Calculated properties

With SCAN, we obtain for TeAsI (space group P21/m) (remark: doubtful: it includes the strain energy of another functional's geometry) a formation enthalpy of -0.21 eV/atom.
Calculations on Mg5RhCu (space group P4/mmm) with PET-OMAD-S (machine-learned potential) yield a formation enthalpy of -0.11 eV/atom.
With PBEsol, we obtain for N₇Ru₃Ti₂Zr₂ (space group R3m, No. 160) a formation enthalpy of -0.87 eV/atom.
With MACE-MPA-0 (machine-learned potential), we obtain for CoRu3Cu4 (space group P4mm) a formation enthalpy of 0.17 eV/atom.
Calculations on Al2CoCu2 (space group I4/mmm) with PBEsol yield a formation enthalpy of -0.37 eV/atom.
Calculations on CuHg2AlSe4 (space group Cm) with r2SCAN yield a formation enthalpy of -0.44 eV/atom.
With rev-vdW-DF2, we obtain for Cl₆Cs₂ScTl (space group P4/mmm, No. 123) a formation enthalpy of -1.95 eV/atom.
With PET-OMat-S (machine-learned potential), we obtain for CuFe₃ (space group P6₃/mmc, No. 194) a formation enthalpy of 0.16 eV/atom.
With HSE06, we obtain for Al₂CoCu₃Hf₂ (space group P3m1, No. 156) (remark: doubtful: it includes the strain energy of another functional's geometry) a formation enthalpy of -0.29 eV/atom.
Calculations on Ca₃Ge₆Sr (space group Pm, No. 6) with PET-OMat-S (machine-learned potential) yield a formation enthalpy of -0.33 eV/atom.
With HSE06, we obtain for Ga₂Ni₂Y (space group Fddd, No. 70) a formation enthalpy of -0.58 eV/atom.
Calculations on Au₂CoSn (space group Fm3̄m, No. 225) with PBEsol (remark: not the ground state) yield a formation enthalpy of 0.22 eV/atom.
Calculations on Mn₂PbSeTe₂ (space group P3m1, No. 156) with MS2 (remark: not the ground state; doubtful: it includes the strain energy of another functional's geometry) yield a formation enthalpy of -0.24 eV/atom.
With r2SCAN, we obtain for BiCuO₂ (space group P2₁/m, No. 11) a formation enthalpy of -1.00 eV/atom.
With HSE06+D3(BJ), we obtain for HfS₃Se₃Zr₂ (space group R3, No. 146) (remark: doubtful: it includes the strain energy of another functional's geometry) a formation enthalpy of -1.69 eV/atom.
Calculations on Zr3Cu (space group Pm-3m) with PBEsol yield a formation enthalpy of 0.02 eV/atom.
Calculations on PbS₂Sn (space group P4/mmm, No. 123) with r2SCAN+SOC yield a formation enthalpy of -0.48 eV/atom.
With SevenNet-0 (machine-learned potential), we obtain for Cu₂HgPbS₂Se₂ (space group Fmm2, No. 42) a formation enthalpy of -0.21 eV/atom.
With r2SCAN, we obtain for Ag₄Au₄Si (space group I4/mmm, No. 139) a formation enthalpy of 0.04 eV/atom.
Calculations on AgPd₂Sr₂ (space group Immm, No. 71) with HSE06 yield a formation enthalpy of -0.62 eV/atom.
With HSE06+D3(BJ), we obtain for HInS (space group Pm, No. 6) (remark: doubtful: it includes the strain energy of another functional's geometry) a formation enthalpy of -0.43 eV/atom.
Calculations on Ba2TlSbO6 (space group P4/mmm) with TPSS (remark: doubtful: it includes the strain energy of another functional's geometry) yield a formation enthalpy of -1.90 eV/atom.
With r2SCAN, we obtain for GePt₄S₅ (space group R3̄m, No. 166) a formation enthalpy of -0.07 eV/atom.
Calculations on CoAlCl6 (space group C2/m) with SevenNet-l3i5 (machine-learned potential) (remark: doubtful: it includes the strain energy of another functional's geometry) yield a formation enthalpy of -0.99 eV/atom.